Computed values

compound & case & theory & surface energy γ [J/m²] \\
\hline
double perovskite Ba$_{2}$INaO$_{6}$ & (110) facet, d$_{slab}$ = 8.8 Å & MACE-MPA-0 (machine-learned potential) & 0.90 \\